Computed values

According to GGA-PBEsol, BiGaO (No. 166) has a formation energy of -0.81 eV per atom. At the GGA-PBEsol level, HgAg2Sc3 (No. 123) shows a formation energy of -0.39 eV per atom. According to MACE-MPA-0 (machine-learned potential), InCdLiSe3 (No. 8) has a formation energy of -0.80 eV per atom. According to r2SCAN+D3(BJ), ReSSe (No. 8) has a formation energy of -0.36 eV per atom. According to r2SCAN+rVV10, Ga5InFe2Lu8 (No. 139) has a formation energy of -0.42 eV per atom. At the DFT-LDA level, Zn3Cd3SeTe5 (No. 156) shows a formation energy of -0.27 eV per atom. According to SevenNet-0 (machine-learned potential), Zr2Y2S7 (No. 227) has a formation energy of -1.67 eV per atom. According to SevenNet-0 (machine-learned potential), MoCu3Al6 (P3m1) has a formation energy of -0.21 eV per atom. At the GGA-PBEsol level, Ti2ZrC3 (No. 71) shows a formation energy of -0.85 eV per atom. According to BEEF-vdW, Hg3BeTeS3 (No. 38) has a formation energy of -0.19 eV per atom. According to HSE, SnFe2 (No. 194) (remark: doubtful: it includes the strain energy of another functional's geometry) has a formation energy of 0.30 eV per atom. At the TPSS level, PdBaO3 (No. 194) shows a formation energy of -1.51 eV per atom. According to r²SCAN, Cd2SiGeP3As (No. 1) has a formation energy of -0.21 eV per atom. At the r²SCAN level, Au6CrHf (No. 123) (remark: not the ground state) shows a formation energy of -0.17 eV per atom. According to GAM, PtSn2Ta2S10 (P-3m1) (remark: doubtful: it includes the strain energy of another functional's geometry) has a formation energy of -0.27 eV per atom. At the rev-vdW-DF2 level, Ta2PtS2Se4 (No. 156) shows a formation energy of -0.50 eV per atom.